Simulation summary

an isolated pair of neutral Mn and Br atoms, lowest electronic state found, the interaction energy over the bare nuclei's repulsion / scalar-relativistic r2SCAN (remark: not checked against measurements) / screening function (1.2 Å apart) 0.00429 / screening function (1.3 Å apart) 0.00290 / screening function (1.4 Å apart) 0.00191 / screening function (1.5 Å apart) 0.00118 / screening function (1.6 Å apart) 0.000649 / screening function (1.8 Å apart) -1.08e-05
isolated Ca⁰–Sb⁰ atom pair, lowest-lying state found, rV(r)/(Z_1Z_2) in atomic units / scalar-relativistic r2SCAN (remark: not checked against measurements) / screening function (0.25 Å apart) 0.179 / screening function (0.3 Å apart) 0.141 / screening function (0.35 Å apart) 0.111 / screening function (0.4 Å apart) 0.0888 / screening function (0.45 Å apart) 0.0726 / screening function (0.5 Å apart) 0.0604
an isolated pair of neutral Al and Sr atoms, lowest electronic state found, the interaction energy over the bare nuclei's repulsion / scalar-relativistic r2SCAN (remark: not checked against measurements) / screening function (1.8 Å apart) 0.00167 / screening function (2 Å apart) 0.000926 / screening function (2.2 Å apart) 0.000410 / screening function (2.4 Å apart) 5.97e-05 / screening function (2.6 Å apart) -0.000155 / screening function (2.8 Å apart) -0.000259
isolated Mg⁰–Ag⁰ atom pair, lowest-lying state found, rV(r)/(Z_1Z_2) in atomic units / scalar-relativistic r2SCAN (remark: not checked against measurements) / screening function (1.1 Å apart) 0.00844 / screening function (1.2 Å apart) 0.00584 / screening function (1.3 Å apart) 0.00404 / screening function (1.4 Å apart) 0.00279 / screening function (1.5 Å apart) 0.00192 / screening function (1.6 Å apart) 0.00129
isolated V⁰–Br⁰ atom pair, lowest-lying state found, rV(r)/(Z_1Z_2) in atomic units / scalar-relativistic r2SCAN (remark: not checked against measurements; r2SCAN's free V atom has a configuration that isn't the lowest in CCSD(T)) / screening function (0.9 Å apart) 0.0144 / screening function (1 Å apart) 0.0101 / screening function (1.1 Å apart) 0.00711 / screening function (1.2 Å apart) 0.00505 / screening function (1.3 Å apart) 0.00349 / screening function (1.4 Å apart) 0.00234
isolated Ge⁰–Ag⁰ atom pair, lowest-lying state found, rV(r)/(Z_1Z_2) in atomic units / scalar-relativistic r2SCAN (remark: not checked against measurements) / screening function (0.3 Å apart) 0.129 / screening function (0.35 Å apart) 0.101 / screening function (0.4 Å apart) 0.0805 / screening function (0.45 Å apart) 0.0651 / screening function (0.5 Å apart) 0.0515 / screening function (0.6 Å apart) 0.0330
isolated Ne⁰–La⁰ atom pair, lowest-lying state found, rV(r)/(Z_1Z_2) in atomic units / scalar-relativistic r2SCAN (remark: not checked against measurements; r2SCAN's free La atom has a configuration that isn't the lowest in CCSD(T)) / screening function (1.5 Å apart) 0.00243 / screening function (1.6 Å apart) 0.00180 / screening function (1.8 Å apart) 0.000968 / screening function (2 Å apart) 0.000496 / screening function (2.2 Å apart) 0.000241 / screening function (2.4 Å apart) 0.000119
an isolated pair of neutral N and Te atoms, lowest electronic state found, the interaction energy over the bare nuclei's repulsion / scalar-relativistic r2SCAN (remark: not checked against measurements) / screening function (0.15 Å apart) 0.339 / screening function (0.2 Å apart) 0.261 / screening function (0.25 Å apart) 0.202 / screening function (0.3 Å apart) 0.159 / screening function (0.35 Å apart) 0.129 / screening function (0.4 Å apart) 0.107